crystal	space group	case	experiment	method	remark	ionization potential (IP) [eV]
Be3ZnO4	Amm2	(110) surface, 5.1 Å film	-	GGA-PBEsol	-	6.42
scandium indium aluminum nitride ScInAl2N4	P3m1	(11-20) surface plane, 8.3 Å film	-	GGA-PBEsol	-	4.82
(100) Al2As2BSb surface	Imm2	5.8 Å film	-	PBE+D3(BJ)	-	5.10
(11-20) AsF6Rb surface	R-3	11.7 Å film	-	HSE03	-	11.00
(10-10) hexagonal TeZn surface	P63mc	7.4 Å film	TeZn (F-43m): ionisation energy = 5.79 eV	PBE+D3(BJ)	-	5.12
indium gallium nitride In3GaN4	R3m	(11-20) surface plane, 8.6 Å film	-	r²SCAN+D4	-	5.35
niningerite (MgS)	-	(001) surface plane, 7.8 Å film	-	HSE06@PBE	-	6.26
BiSb3Te6	Cm	free-standing 2D crystal, 3 layers	-	PBEsol+D3(BJ)	-	4.72
indium gallium selenide InGaSe2	P3m1	free-standing 2D crystal, 1 layer	-	vdW-DF-C09	doubtful	5.91
indium sulfide In2S3	R-3c	(0001) surface plane, 5.9 Å film	-	GGA-PBEsol	-	5.92
lanthanum aluminum oxide LaAlO3	I4/mcm	(100) surface plane, 10.8 Å film	-	GGA-PBE	-	6.13
Hg2SeTe	Pmc21	(110) surface, 11.6 Å film	-	GGA-PBEsol	-	5.08
indium beryllium nitride InBeN	Cmce	(001) surface plane, 7.5 Å film	-	GGA-PBEsol	-	4.45
(11-20) C2SiTi surface	R3m	8.0 Å film	-	GGA-PBE	-	4.23
(010) polar orthorhombic O2Zr surface	-	15.2 Å film	-	HSE06@PBE	-	8.22
low cristobalite (O2Si)	-	(100) surface plane, 10.0 Å film	O2Si (amorphous): ionisation energy = 9.4 eV	LDA	-	7.78
wurtzite HgTe	P63mc	(10-10) surface, 8.0 Å film	HgTe (F-43m): ionisation energy = 5.5 eV (photoelectric threshold)	PBEsol+D3	-	5.02
magnesium zinc sulfide MgZn2S3	-	(010)-oriented film, about 12 Å thick ({110} on the underlying cubic axes)	-	PBE0@PBE	-	7.17
(11-20) Mg3STe2 surface	P3m1	4.4 Å film	-	r²SCAN	-	6.01
rock-salt CsCl	Fm-3m	(001) surface, 10.6 Å film	CsCl (Pm-3m): ionisation energy = 7.71 eV (photoelectric threshold)	HSE06	-	6.73
barium strontium oxide BaSr4O5	Immm	(010) surface plane, 10.4 Å film	-	GGA-PBEsol	-	3.55
Al3AsSb2	P3m1	(11-20) surface, 10.6 Å film	-	PBE+D3(BJ)	-	4.95
HfSSe	P3m1	free-standing 2D crystal, 3 layers	-	LDA	doubtful	5.70
hafnium titanium oxide Hf3TiO8	Immm	(001) surface plane, 10.1 Å film	-	GGA-PBEsol	-	6.89